Formula	Symmetry	System	Theory	Remark	m_e* [m₀]
Ga2ZnS4	No. 164	at 4 gigapascals	r2SCAN+D3(BJ)	-	0.45
C2H6Cd	No. 14	-	HSE06+D3	-	0.98
C7H10O5	P21	at 6 GPa	DFT-LDA	-	4.17
SrHOF	No. 186	-	DFT-LDA	doubtful: it relaxed to a cell whose proportions differ from the given one's by over 8%	0.47
NbTaAg2O6	No. 146	-	DFT (PBEsol)	-	0.66
wurtzite-kesterite ZnAg2SiS4	-	at 1.5 gigapascals	HSE06 hybrid DFT	-	0.23
Li4Rb3KTe4	No. 2	-	PBEsol+D4	-	0.23
CO2-I	-	at 1 gigapascals	HLE17	doubtful	1.02